crystal  space group  method  remark  excess enthalpy over a mechanical mixture of P4/mmm Mn₃FeNi₂ and P4/mmm Mn₃CoNi₂ [meV/atom]
Ni₄CoFeMn₆  I4/mmm  optB86b-vdW  doubtful: it includes the strain energy of another functional's geometry  3.383